Computed values

[ωB97X-D3(BJ)] gaseous IrH(PF3)4⁻, doublet, anion of: hydridotetrakis(trifluorophosphine)iridium: lowest Hirshfeld spin population on one trifluorophosphine ligand = 0.01, highest Hirshfeld spin population on one trifluorophosphine ligand = 0.87
[ωB97X-D3(BJ)] gaseous RuH(PF3)3, name: hydridotris(trifluorophosphine)ruthenium: lowest Hirshfeld spin population on one trifluorophosphine ligand = 0.04, highest Hirshfeld spin population on one trifluorophosphine ligand = 0.13